DFT results

Formula & Case & Method & Remark & Net spin moment (charge state -2) [μB] & Length of the C atom's shortest bond, to Si (charge state -2) [Å] & Intrinsic atomic orbital (IAO) charge of the C atom (charge state -2) [e] \\
\hline
interstitial C defect in the near-interface region of a SiO$_2$/4H-SiC(1$\bar{1}$00) stack & 0.6 Å from interface 2 on the a-SiO$_2$ side, q = +2: 1 O + 1 Si neighbours, q = -2: 3 Si neighbours & HSE06 & one site in one model; its rebonding leaves an atom further out short of a bond; the defect moves or rebonds away from this site & 0.00 & 1.754 & -1.26 \\